DFT results

crystal, space group, functional, compression modulus [GPa]
InGaAl2Sb4, P-4m2, LDA, 54